DFT results

compound, symmetry, method, remark, net spin moment [μ_B/atom]
YGa3O6, P2/c, DFT (r2SCAN), -, 0.00
BBi, P-1, r²SCAN+rVV10, -, 0.00
Mn6Cs2GeS5, Fmm2, hybrid DFT (HSE06), -, 0.00
GeRuO4, P21212, DFT (r2SCAN), -, 0.00
RuMg, P4/nmm, DFT (r2SCAN), -, 0.00
Si8C3F22, C2, rev-vdW-DF2, -, 0.00
SnC, P21/m, r²SCAN+rVV10, -, 0.01
Mg7VO8, P4/mmm, r²SCAN+U, -, 0.00
RuTiS3, R-3, r²SCAN+rVV10, -, 0.00
SrCa2BiN3, Imm2, DFT (r2SCAN), -, 0.00
AlCaC2, P-31m, r²SCAN+rVV10, the magnetic order is undecided, 0.05
Cs2EuO2, P-1, DFT (r2SCAN), the magnetic order is undecided, 1.25
Mn2Ir3Al3, P4/mmm, DFT (r2SCAN), -, 0.00
V5Mg11O16, R-3m, r²SCAN+U, -, 0.00
NiMn5Ti4Ge2, Amm2, DFT (r2SCAN), -, 0.40
InY4N5, I4/m, DFT (PBEsol), -, 0.00
Zr3VO, Pm-3m, DFT (r2SCAN), -, 0.00
Ni24Mn3Ge4Sb, Pm-3m, DFT (r2SCAN), -, 0.62
GaS2, Aea2, r²SCAN+rVV10, -, 0.00
chalcopyrite CuGaSe2, I-42d, r²SCAN+rVV10, -, 0.00
PdCuO2, Pmmm, r²SCAN+U, -, 0.00
Ba2Cs2OTe2, I4/mmm, DFT (r2SCAN), -, 0.00
ThAgNTe, P4/nmm, DFT (r2SCAN), -, 0.00
ZnCu2Ge2, P-3m1, DFT (r2SCAN), -, 0.00